1. Al$_{5}$PAs$_{4}$ [No. 160]: MACE-MPA-0 (machine-learned potential) compression modulus 87 GPa
2. Ru$_{2}$PtNi [No. 156]: GGA-PBEsol lowest optical phonon frequency at Γ (imaginary shown as negative) 75.71 1/cm